First-principles data

Compound & Case & Method & Remark & Result \\
\hline
otherwise H-terminated Si(111) & band of the Ge-H stretch of GeH bonded to three Si (one mode per cell) at the reacting site before the step Cl* + H* → HCl(g) (at two neighbouring top atoms (Ge-Cl and Ge-H)), slab model with a cell area of 1.2 nm² & r²SCAN+rVV10 & not checked against measurements & out-of-plane IR intensity per cell 16 km/mol \\
hydroxylated monoclinic HfO₂(-111) with terminal and bridging OH densities of 2.3 and 2.3 nm⁻² respectively & band of the skeletal bend at CH bonded to two C and Hf (mixed with the bend of CH bonded to two C and Hf; skeletal bend at Hf bonded to 10 C, Cl and O; the higher in wavenumber of 2 such; 4 modes per cell) at the reacting site after the step O-H* + HfCp2Cl2 → O-Hf(C5H5)2Cl* + HCl, slab model with a cell area of 1.3 nm² & rev-vdW-DF2 & not checked against measurements; the product may have lower forms & out-of-plane IR intensity per cell 5.6 km/mol \\
α-cristobalite SiO2(101) with 4.9 single silanols per nm² & band of the bend of OH bonded to Si (the higher in wavenumber of 2 such; one mode per cell) at the reacting site after the step O-HfI3* + NH3 → O-HfI2(NH2)* + HI (earlier: HfI4 binds at O-H and loses I as HI), 1.6 nm² cell & r²SCAN+rVV10 & not checked against measurements; the product may have lower forms & out-of-plane IR intensity per cell 17 km/mol \\
amorphous Si3N4 with 4.3 NH2 and 4.3 NH per nm² & band of the N-H stretch of NH bonded to Hf and Si (one mode per cell) at the reacting site after the step N-H* + HfCl4 → N-HfCl3* + HCl, 1.2 nm² cell & rev-vdW-DF2 & not checked against measurements; one small patch, and a learned potential made the glass; the product may have lower forms & out-of-plane IR intensity per cell 2.0 km/mol \\
hydroxylated α-Al₂O₃(0001) slab bearing 15.3 bridging OH per square nanometer of surface & band of the bend of OH bonded to two Al and Ti (mixed with the bend of OH bonded to two Al; the 4th highest in wavenumber of 4 such; one mode per cell) at the reacting site after the step O-SiMe3* + TiCl4 → O-TiCl3* + SiMe3Cl (earlier: SiMe3(NMe2) binds at O-H and loses NMe2 as HNMe2), slab model with a cell area of 1.4 nm² & rev-vdW-DF2 & not checked against measurements; the product may have lower forms & out-of-plane IR intensity per cell 8.1 km/mol \\
bare (0001)-oriented Ru & band of the antisymmetric deformation of CH3 bonded to C (2 modes per cell) at the reacting site before the step Et* + H* → C2H6 (earlier: C2H6 dissociates at a bond to H), slab model with a cell area of 1.0 nm² & r²SCAN+rVV10 & not checked against measurements & out-of-plane IR intensity per cell 0.6 km/mol \\
amorphous InGaZnO4 with 6.9 OH per nm² & band of the bend of OH bonded to two Zn (the highest in wavenumber of 3 such; one mode per cell) at the reacting site before the step O-MoO2Cl* + H2O → O-MoO2(OH)* + HCl (earlier: MoO2Cl2 binds at O-H and loses Cl as HCl), 1.2 nm² cell & PBEsol & not checked against measurements; one small patch, and a learned potential made the glass & out-of-plane IR intensity per cell 3.7 km/mol \\
bare buckled-dimer Ge(100)-p(2×2) surface & band of the rock of CH3 bonded to Si (the highest in wavenumber of 3 such; 3 modes per cell) at the reacting site after the step SiMe3(NMe2) → SiMe3* + NMe2*, slab model with a cell area of 1.3 nm² & r²SCAN+rVV10 & not checked against measurements; the product may have lower forms & out-of-plane IR intensity per cell 60 km/mol \\
bare Ir(111) & band of the wag of CH2 bonded to C and Ir (mixed with the rock of CH3 bonded to C; 2 modes per cell) at the reacting site after the step ZnEt* → Zn* + Et* (earlier: ZnEt2 dissociates at its bond to Et), 1.0 nm² cell & PBEsol & not checked against measurements; the product may have lower forms & out-of-plane IR intensity per cell 1.6 km/mol \\
bare Rh(111) & band of the antisymmetric C-H stretch of CH3 bonded to Al (2 modes per cell) at the reacting site before the step Cl* + AlMe2* → AlMe2Cl (earlier: AlMe2Cl monomer dissociates at its bond to Cl), 1.0 nm² cell & rev-vdW-DF2 & not checked against measurements & out-of-plane IR intensity per cell 0.2 km/mol \\
hydroxylated (001) surface of monoclinic ZrO₂ with 7.5 bridging OH groups per nm² & band of the skeletal bend at Zr bonded to six O (mixed with the skeletal bend at Zr bonded to seven O; symmetric Hf-O stretch of O bonded to Hf and two Zr; one mode per cell) at the reacting site after the step O-H* + HfCl4 → O-HfCl3* + HCl, slab model with a cell area of 1.1 nm² & PBEsol & not checked against measurements; the product may have lower forms; rough, from few k-points & absolute IR intensity A per cell (E ∥ surface, both directions summed) 22 km/mol \\
Mo(110) with a (2×1) half-layer of O in threefold hollows & band of the rock of CH3 bonded to Si (mixed with the antisymmetric Si-C stretch of CH3 bonded to Si; the 3rd highest in wavenumber of 3 such; 3 modes per cell) at the reacting site after the step SiMe3(NMe2) → SiMe3* + NMe2*, slab model with a cell area of 1.1 nm² & rev-vdW-DF2 & not checked against measurements; the product may have lower forms & out-of-plane IR intensity per cell 0.2 km/mol \\
bare (110)-oriented W & band of the skeletal bend at C bonded to three C and Ru (mixed with the rock of CH3 bonded to C; the highest in wavenumber of 3 such; one mode per cell) at the reacting site after the step Ru(dmbd)(CO)3 → Ru(dmbd)(CO)2* + CO* (dmbd = 2,3-dimethylbutadiene), slab model with a cell area of 1.1 nm² & PBEsol & not checked against measurements; the product may have lower forms & out-of-plane IR intensity per cell 0.0 km/mol \\